Ag1 I1 In2 Te3 (Cm) by derived from the RPA on the volume (on r2SCAN's orbitals) -> density by the RPA 5.56 g/cm³
Sr2MgH6 (P-3m1) by r2SCAN+rVV10 -> magnetic moment 0.00 μB/atom
Bi8 S3 (R-3m) by r2SCAN+rVV10 -> volume 30.8 Å³/atom
Ba1 In1 Pd2 Sn1 (P4/nmm), (100) surface plane by DFT-r2SCAN (remark: perhaps lowered by a distortion) -> surface energy 0.75 J/m2
K2AsS3 (C2/m) by DFT-HSE06 -> computed band gap 2.98 eV
Al3 Ni1 Zr2 (R-3m), (02-21) surface plane by DFT-r2SCAN -> surface energy 1.87 J/m2
Cu3 O4 Si1 (I-42m) by r2SCAN+U -> magnetic moment 0.00 μB/atom
Ni5 Sc4 Ti1 (P4/mmm) by DFT-r2SCAN -> shear modulus 47 GPa, Young's modulus 126 GPa
Ge2 Ni1 Th2 Zn1 (Pmm2) by DFT-r2SCAN -> volume 21.0 Å³/atom
Cs1 Cu1 O2 (Cmcm) by DFT-r2SCAN -> density 4.33 g/cm³, energy above competing phases -76 meV/atom, cohesive energy 3.71 eV/atom
Sc2 Sn1 Te1 (R-3m) by DFT-r2SCAN -> density 5.41 g/cm³, energy above competing phases 38 meV/atom, cohesive energy 4.39 eV/atom, states at Fermi level 0.19 per eV per atom
YAl3O6 (C2/c) by G₀W₀@r2SCAN -> computed excess of the least direct gap over the band gap by G0W0, before the exciton 0.29 eV